First-principles data

| Formula | Symmetry | Case | Theory | Remark | Result |
|---|---|---|---|---|---|
| β-magnesium silicide(311) surface | - | film 22.9 angstroms in thickness | HSE06 | doubtful: it includes the strain energy of another functional's geometry | surface energy γ 1.25 J m⁻² |
| Pt2AgB | P21/m | Zn substituting for Ag, 1 in 8 | r2SCAN+rVV10+SOC | doubtful: it includes the strain energy of another functional's geometry | substitution energy -0.53 eV |